Simulation summary

Sc5Pd4Al [P4/mmm] by r²SCAN → nearest neighbours (Sc–Pd) 2.81 Å, nearest neighbours (Sc–Al) 2.94 Å
RbCuCl2F [I4/mcm] by r2SCAN+U → nearest neighbours (Cu–F) 1.94 Å, nearest neighbours (Cu–Cl) 2.25 Å, nearest neighbours (Rb–Cl) 3.30 Å
KHg2InF8 [P-1] by r²SCAN → nearest neighbours (In–F) 2.07 Å, nearest neighbours (Hg–F) 2.09 Å, nearest neighbours (K–F) 2.55 Å
C26H32N2NiO2S4 [P-1] by r2SCAN+rVV10 → nearest neighbours (H–C) 1.08 Å, nearest neighbours (C–O) 1.30 Å, nearest neighbours (C–C) 1.39 Å, nearest neighbours (N–C) 1.45 Å, nearest neighbours (C–S) 1.70 Å, nearest neighbours (Ni–S) 2.18 Å
Cu2PS4 [I-42m] by r²SCAN → nearest neighbours (P–S) 2.06 Å, nearest neighbours (Cu–S) 2.28 Å
AuSe4S2Br2 [P-1] by r2SCAN+rVV10 → nearest neighbours (Se–S) 2.20 Å, nearest neighbours (Au–Se) 2.53 Å, nearest neighbours (Au–Br) 2.62 Å
TiTaAl [Pnma] by r²SCAN → nearest neighbours (Ta–Al) 2.74 Å, nearest neighbours (Ti–Al) 2.75 Å
AgTi2Te4 [P2/m] by r2SCAN+rVV10 → nearest neighbours (Ti–Te) 2.76 Å, nearest neighbours (Ag–Te) 2.90 Å
TiFe2Ni [P4/mmm] by r²SCAN → nearest neighbours (Fe–Fe) 2.53 Å, nearest neighbours (Ti–Ni) 2.53 Å
Ba3Er2Cu2PtO10 [C2/m] by r²SCAN → nearest neighbours (Cu–O) 1.94 Å, nearest neighbours (Pt–O) 2.01 Å, nearest neighbours (Er–O) 2.23 Å, nearest neighbours (Ba–O) 2.50 Å
TaSn2 [Fddd] by r²SCAN → nearest neighbours (Ta–Ta) 2.84 Å, nearest neighbours (Ta–Sn) 2.87 Å
CsIrTe2 [R3m] by r2SCAN+rVV10 → nearest neighbours (Ir–Te) 2.70 Å, nearest neighbours (Cs–Te) 3.69 Å
PbYInCl6 [P-31c] by r2SCAN+rVV10 → nearest neighbours (Y–Cl) 2.64 Å, nearest neighbours (Pb–Cl) 2.89 Å, nearest neighbours (In–Cl) 3.14 Å
Sr2Pt6GaGe [C2/m] by r²SCAN → nearest neighbours (Pt–Ge) 2.48 Å, nearest neighbours (Pt–Ga) 2.53 Å, nearest neighbours (Sr–Pt) 3.15 Å
InPo [P6_3/mmc] by r2SCAN+rVV10 → nearest neighbours (In–In) 2.78 Å, nearest neighbours (In–Po) 2.93 Å
ThReB4 [Cmmm] by r²SCAN → nearest neighbours (B–B) 1.70 Å, nearest neighbours (Re–B) 2.34 Å, nearest neighbours (Th–B) 2.76 Å